Simulation summary

* Rb2CuMnSe4 (Fddd, orthorhombic): r2SCAN+rVV10 Nv at 300 K 1.6e+20 cm^-3, E(VB) − E(VB−1) in the spin channel of the valence-band maximum 0.00 eV, energy separation between the spin-up and spin-down valence-band maxima 0.17 eV
* NaPbNpBr6 (P-31c, trigonal): r2SCAN+rVV10 Nv at 300 K 7.6e+20 cm^-3, E(VB) − E(VB−1) in the spin channel of the valence-band maximum 0.00 eV, energy separation between the spin-up and spin-down valence-band maxima 1.73 eV
* K2NiSnO4 (C2): r2SCAN+U Nv at 300 K 8.7e+19 cm^-3, E(VB) − E(VB−1) in the spin channel of the valence-band maximum 0.36 eV, energy separation between the spin-up and spin-down valence-band maxima 0.06 eV
* Tl2Pu2TiS6 (C2/m, monoclinic): r2SCAN+rVV10 Nv at 300 K 2.6e+19 cm^-3, E(VB) − E(VB−1) in the spin channel of the valence-band maximum 0.15 eV, energy separation between the spin-up and spin-down valence-band maxima 0.87 eV
* V4MoSe10 (R3m, rhombohedral): r2SCAN+rVV10 Nv at 300 K 3.5e+19 cm^-3, E(VB) − E(VB−1) in the spin channel of the valence-band maximum 0.21 eV, energy separation between the spin-up and spin-down valence-band maxima 0.01 eV
* BaNbF6 (R-3m): r2SCAN meta-GGA Nv at 300 K 2.5e+21 cm^-3
* CaV2(P2O7)2 (P-1, triclinic): r2SCAN+U Nv at 300 K 4e+20 cm^-3, E(VB) − E(VB−1) in the spin channel of the valence-band maximum 0.06 eV, energy separation between the spin-up and spin-down valence-band maxima 1.96 eV
* Sr2Fe2O5 (Pbcm): r2SCAN+U Nv at 300 K 5.9e+19 cm^-3, E(VB) − E(VB−1) in the spin channel of the valence-band maximum 0.00 eV, energy separation between the spin-up and spin-down valence-band maxima 0.00 eV
* MgFeSnF6 (C2, monoclinic): r2SCAN+U Nv at 300 K 6.7e+20 cm^-3, E(VB) − E(VB−1) in the spin channel of the valence-band maximum 1.15 eV, energy separation between the spin-up and spin-down valence-band maxima 0.90 eV
* RbMnHP3O10 (C2, monoclinic): r2SCAN+U Nv at 300 K 1e+20 cm^-3, E(VB) − E(VB−1) in the spin channel of the valence-band maximum 0.20 eV, energy separation between the spin-up and spin-down valence-band maxima 1.01 eV
* Sr6MgW4O18 (P1, triclinic): r2SCAN+U Nv at 300 K 6.2e+20 cm^-3, E(VB) − E(VB−1) in the spin channel of the valence-band maximum 2.30 eV, energy separation between the spin-up and spin-down valence-band maxima 0.29 eV
* Li3MnNbO6 (C2, monoclinic): r2SCAN+U Nv at 300 K 1.5e+20 cm^-3, E(VB) − E(VB−1) in the spin channel of the valence-band maximum 0.14 eV, energy separation between the spin-up and spin-down valence-band maxima 0.31 eV